Compound & Space group & Functional & net magnetization [μB per atom] \\
\hline
PtNiFe & Amm2, no. 38 & r²SCAN & 1.44 \\
PtRhVNb & Pmmm, no. 47 & r²SCAN & 0.00 \\
Ag6RhF8 & R-3m & r²SCAN & 0.00 \\
MoTi$_{4}$Ba$_{5}$O$_{15}$ & Cmmm, no. 65 & r2SCAN+U & 0.00 \\
Ga$_{4}$V$_{2}$Ca & I4/mmm, no. 139 & r²SCAN & 0.00 \\
CoNb2(P2O7)3 & P21/c & r2SCAN+U & 0.10 \\
NiPd6Sb2 & R-3m & r²SCAN & 0.00 \\
GaFe$_{4}$Sc & F-43m, no. 216 & r²SCAN & 1.48 \\